DFT results

Q: What does r2SCAN ΔSCF on HSE06 geometries give for a Si atom (bonded to 2 O at 1.64 to 1.67 Å, 1 C at 1.94 Å and 1 Si at 2.50 Å; 1.4 Å from the defect's centre; 1.3 Å into the amorphous SiO2 from the interface at the C face (000-1) of 4H-SiC) at an O vacancy (charge 0; 1.7 Å into the amorphous SiO2 from the interface at the C face (000-1) of 4H-SiC) in a stack of SiO2 on the polar faces of 4H-SiC (model 3) (remark: atoms' shifts narrowly missed their lab check; one small model of the interface; the frozen core made Si's shifts 12% too large in test molecules)?
A: The Si 2p binding energy shift with respect to the same atom without the defect is -0.74 eV.

Task: estimate the PBEsol ΔSCF on HSE06 geometries result for a Si atom (bonded to 1 P at 2.34 Å and 3 Si at 2.35 to 2.40 Å; bonded to the added P; 0.8 Å into the Si from the interface) at a Si dangling bond (backed by two O and one Si) with P in place of the Si (charge 0; 1.5 Å into the amorphous SiO2 from the interface) in a stack of Si(110)–SiO2 interface (remark: atoms' shifts narrowly missed their lab check; one small model of the interface; the frozen core made Si's shifts 12% too large in test molecules).
Answer: ΔBE(Si 2p) vs. the interior mean of defect-free Si -0.14 eV, initial-state component of the Si 2p binding-energy shift, referenced to the average peak position inside the pristine silicon -0.25 eV and Si 2p final-state shift, referenced to the mean peak position in the interior of the pristine Si 0.11 eV

Q: What does r2SCAN ΔSCF on HSE06 geometries give for a Si atom (bonded to 5 O at 1.66 to 1.80 Å; 2.6 Å from the defect's centre; 0.5 Å into the amorphous SiO2 from the interface) at an O vacancy (charge +2; 2.0 Å into the amorphous SiO2 from the interface) in a stack of m-HfO2(001)/a-SiO2 heterostructure (remark: atoms' shifts narrowly missed their lab check; one small model of the interface; atoms move off their sites; the frozen core made Si's shifts 12% too large in test molecules)?
A: The Si 2p binding energy shift with respect to the same atom without the defect is 0.61 eV.

Task: estimate the r2SCAN ΔSCF on HSE06 geometries result for a Si atom (bonded to 1 O at 1.67 Å, 1 N at 1.71 Å and 2 Si at 2.30 to 2.32 Å; bonded to the added N; 0.7 Å into the Si from the Si/SiO2 interface at the channel's upper face) at a Si dangling bond (backed by two Si and one O) with added NH2 (charge 0; 0.2 Å into the amorphous SiO2 from the Si/SiO2 interface at the channel's upper face) in a stack of Si(001)/SiO2/HfO2 stack (remark: atoms' shifts narrowly missed their lab check; one small model of the interface; the frozen core made Si's shifts 12% too large in test molecules).
Answer: ΔBE(Si 2p) vs. the interior mean of defect-free Si 1.14 eV

Task: estimate the r2SCAN ΔSCF on HSE06 geometries result for a Si atom (bonded to 4 O at 1.59 to 1.63 Å; 7.3 Å from the defect's centre; 0.6 Å into the amorphous SiO2 from the interface) at interstitial H (charge +1; 2.1 Å into the amorphous SiO2 from the interface) in a stack of orthorhombic Hf0.5Zr0.5O2(100) on amorphous SiO2 (remark: atoms' shifts narrowly missed their lab check; one small model of the interface; the alloy is an ordered stand-in; the frozen core made Si's shifts 12% too large in test molecules).
Answer: Si 2p binding energy shift with respect to the same atom without the defect 0.07 eV

Q: What does HSE06 ΔSCF give for a Si atom (bonded to 1 H at 1.55 Å, 2 Si at 2.36 to 2.38 Å and 1 P at 2.37 Å; bonded to the added H and P; 1.3 Å into the Si0.75Ge0.25 from the Si0.75Ge0.25/SiO2 interface at the channel's upper face) at P on Si's site with added H (charge 0; 1.9 Å into the Si0.75Ge0.25 from the Si0.75Ge0.25/SiO2 interface at the channel's upper face) in a stack of HfO2/SiO2 on Si0.75Ge0.25(001) strained to Si (remark: atoms' shifts narrowly missed their lab check; one small model of the interface; the alloy is an ordered stand-in; the frozen core made Si's shifts 12% too large in test molecules)?
A: The Si 2p binding energy shift with respect to the same atom without the defect is 0.39 eV.

Q: What does HSE06 ΔSCF give for a Si atom (bonded to 2 Si at 2.35 to 2.48 Å and 1 Ge at 2.40 Å; 2.1 Å from the defect's centre; 6.3 Å into the Si0.5Ge0.5 from the interface) at a Ge vacancy (charge 0; 4.9 Å into the Si0.5Ge0.5 from the interface) in a stack of pseudomorphic Si0.5Ge0.5 on Si(001) (remark: atoms' shifts narrowly missed their lab check; one small model of the interface; the frozen core made Si's shifts 12% too large in test molecules)?
A: The Si 2p binding energy shift referenced to the average in the interior of defect-free Si0.5Ge0.5 is 0.04 eV.

Q: What does HSE06 ΔSCF give for a Si atom (bonded to 3 O at 1.57 to 1.85 Å and 1 N at 1.79 Å; 2.2 Å from the defect's centre; 0.7 Å into the amorphous SiO2 from the interface) at an O vacancy (charge +2; 1.4 Å into the amorphous SiO2 from the interface) in a stack of SiO2 on GaN(1-100) (remark: atoms' shifts narrowly missed their lab check; one small model of the interface; the frozen core made Si's shifts 12% too large in test molecules; not converged with the cell's size)?
A: The Si 2p binding energy shift with respect to the same atom without the defect is 2.08 eV.

Q: What does r2SCAN ΔSCF on HSE06 geometries give for a Si atom (bonded to 3 O at 1.63 to 1.64 Å and 1 N at 1.70 Å; bonded to the added N; 5.7 Å into the amorphous SiO2 from the other interface) at an O vacancy with added NH (charge 0; 6.3 Å into the amorphous SiO2 from the interface) in a stack of atomistic model 2 of the all-amorphous SiO2-on-InGaZnO4 stack (remark: atoms' shifts narrowly missed their lab check; one small model of the interface; the frozen core made Si's shifts 12% too large in test molecules)?
A: The Si 2p binding energy shift with respect to the same atom without the defect is -0.40 eV.